PF3 (Ama2), -0.75% biaxial strain in the (100) plane | rev-vdW-DF2 (remark: doubtful) | hole effective mass (harmonic mean over directions): 6.207 m_0
Pb2GeI6 (R-3m) | MGGAC | hole effective mass (harmonic mean over directions): 0.840 m_0
Br4Cl2CsLiTe (No. 5) | hybrid DFT (HSE06) (remark: doubtful) | hole effective mass (harmonic mean over directions): 4.530 m_0
double perovskite La2NaO6Ta, biaxial ε∥ = +0.8%, (100) plane | DFT (r2SCAN) (remark: doubtful) | hole effective mass (harmonic mean over directions): 3.185 m_0
MgO6Sc2Si (No. 148) | r2SCAN+rVV10 (remark: doubtful) | hole effective mass (harmonic mean over directions): 1.094 m_0
ScInPbCl6 (P312), on the lattice of ScInPbBr6 | WC | hole effective mass (harmonic mean over directions): 1.647 m_0
AlO8TlW2 (No. 164) | EV93 (remark: doubtful) | hole effective mass (harmonic mean over directions): 2.719 m_0
CsTaAs2O8 (C2/m), +1% biaxial strain in the (010) plane, other dimensions held | hybrid DFT (HSE06) (remark: doubtful) | hole effective mass (harmonic mean over directions): 4.278 m_0